Computed values

Task: estimate the HSE06 hybrid DFT result for the (001) surface of Fe(TeO3)F (P21/c) (ending in O over Te, from the bulk band edges).
Answer: ionization potential 6.4 eV

Q: What does r2SCAN meta-GGA give for the (001) surface of BeSiP2 (I-42d) (ending in half a plane of P over BeSi, from the bulk band edges)?
A: The ionization potential is 6.0 eV.

Task: estimate the HSE06 hybrid DFT result for the (010) facet of FeSn(PO4)2 (P2_1/m) (outermost layer 2 O, subsurface FeSnP2O4, from the bulk band edges).
Answer: ionization potential 6.9 eV

Q: What does r2SCAN meta-GGA give for the (010) facet of CsH3P2O6 (P-1) (outermost layer half a plane of H2O2, subsurface Cs (out of CsH) and O, from the bulk band edges)?
A: The ionization potential is 5.7 eV.

Task: estimate the HSE06 hybrid DFT result for the (100) facet of Cs3SbS4·H2O (P2_1/c) (outermost layer S, subsurface Cs, from the bulk band edges).
Answer: ionization potential 5.8 eV

Task: estimate the r²SCAN+rVV10 result for the (100) surface of C2H8Cl2CuN4 (C2/c) (ending in CuNCl over N, from the bulk band edges).
Answer: ionization potential 6.7 eV

Q: What does HSE06 hybrid DFT give for the (001) surface of Sr2BiGaO6 (I4/m) (ending in BiGaO4 over Sr2O2, from the bulk band edges)?
A: The ionization potential is 6.9 eV.

Q: What does r2SCAN meta-GGA give for the (10-1) facet of Ag2ZnSiO4 (Pc) (outermost layer O, subsurface Ag2ZnSi, from the bulk band edges)?
A: The ionization potential is 6.4 eV.

Task: estimate the r²SCAN+U result for the (10-10) facet of SrMgCoF6 (P-31c) (outermost layer half a plane of Sr2F4, subsurface MgCo, from the bulk band edges).
Answer: ionization potential 6.2 eV

Task: estimate the HSE06 hybrid DFT result for the (100) facet of Na(H3PO4)(H2PO4) (P2_1/c) (outermost layer Na, subsurface O, from the bulk band edges).
Answer: ionization potential 8.6 eV

Q: What does HSE06 hybrid DFT give for the (10-10) surface of wurtzite CdSe (P63mc) (ending in CdSe over CdSe, from the bulk band edges)?
A: The ionization potential is 6.3 eV.
Experiment gives CdSe (wurtzite, P63mc) an ionisation energy of 6.5 eV.

Q: What does HSE06 hybrid DFT give for the (10-1) facet of Sr2Cu2ZrSe5 (C2/m) (outermost layer Cu, subsurface Se, from the bulk band edges)?
A: The ionization potential is 5.2 eV.